First-principles data

crystal	system	functional	fraction of incident light absorbed by the unsupported film at 589 nm [%]	fraction of incident light absorbed by the unsupported film at 193 nm [%]
Mo2S2SeTe	2D slab, +0.8% biaxial strain in its plane	r²SCAN	7.867	11.89